r2SCAN predicts that Cs₂Cu₄ScReTe₄Se₄ (C2, monoclinic) has a bulk modulus of 17 GPa.
r2SCAN predicts that Sr₃Si₂O₇ (P2₁/c, monoclinic) has a bulk modulus of 80 GPa.
PBEsol predicts that Rh₄Ga₃Sn (P4/mmm, tetragonal) has a bulk modulus of 198 GPa.
r²SCAN+rVV10 predicts that RbPt₂IrSe₆ (P6₃/mcm, hexagonal) has a bulk modulus of 31 GPa.
r2SCAN predicts that Ca₃Al₂Hf₂SiO₁₂ (I4̄2d, tetragonal) has a bulk modulus of 140 GPa.
r2SCAN predicts that Cu₂ZnSiSe₃S (Cm, monoclinic) has a bulk modulus of 76 GPa.
r2SCAN predicts that ZnSiAs₂ (P4̄2c, tetragonal) has a bulk modulus of 77 GPa.
r2SCAN predicts that HfTa₂C₃ (P3̄m1, trigonal) has a bulk modulus of 308 GPa.